Computed values

1. a Ga dangling bond (backed by two As and one O) near the interface of Al2O3 on cation-terminated In0.5Ga0.5As(001), 0.5 Å into the In0.5Ga0.5As from interface 1, the upper cation-terminated (001) face of In0.5Ga0.5As against Al2O3, total charge 0, reaction: among the atoms of Ga• + HCl, a step that breaks As-In, In-O, O-Al and Cl-H and forms In-O, In-Cl, Ga-H and Al-O: r2SCAN + transition-state theory with a kT/h prefactor (remark: one path at one site in one model; a more direct path may be much lower; an end point may not be fully relaxed; not checked against measurements) log10 of the ZPE-corrected reverse rate constant in s⁻¹ at 125 °C 7.3, log10 of the ZPE-corrected reverse rate constant in s⁻¹ at 400 °C 9.8
2. a Si dangling bond (backed by three O) near the interface of SiO2 on Si(110), 4.3 Å into the amorphous SiO2 from interface 2, total charge 0, reaction: Si-H + HCl → Si-Cl + H2: HISS + transition-state theory with a kT/h prefactor (remark: one path at one site in one model; not checked against measurements) log10 of the ZPE-corrected reverse rate constant in s⁻¹ at 125 °C -21.6, log10 of the ZPE-corrected reverse rate constant in s⁻¹ at 400 °C -7.3
3. near-interface Ge dangling bond with three Ge back-bonds at GeO2/Ge(001), 1.5 Å into the Ge from interface 2, total charge -1, reaction: Ge-H + H in a bond of the channel → bare Ge + H2: HISS + transition-state theory with a kT/h prefactor (remark: one path at one site in one model; the bonds that change differ from those named; may include a change elsewhere in the stack; the products have a lower arrangement; not checked against measurements) log10 of the ZPE-corrected reverse rate constant in s⁻¹ at 125 °C -5.3, log10 of the ZPE-corrected reverse rate constant in s⁻¹ at 400 °C 2.4
4. O dangling bond (backed by one Si) near the interface of SiO2 on the polar faces of 4H-SiC, 3.3 Å into the amorphous SiO2 from interface 1, the Si face, (0001), of 4H-SiC against SiO2, total charge +1, reaction: among the atoms of O-H + H on an anion, a step that breaks Si-C, O-H and O-H and forms C-H and O-H: r2SCAN + transition-state theory with a kT/h prefactor (remark: one path at one site in one model; a more direct path may be much lower; an end point may not be fully relaxed; more than one step, with one saddle converged; the path dips below its end; the same calculation in HSE06 missed its lab check) log10 of the ZPE-corrected reverse rate constant in s⁻¹ at 125 °C -15.1, log10 of the ZPE-corrected reverse rate constant in s⁻¹ at 400 °C -3.4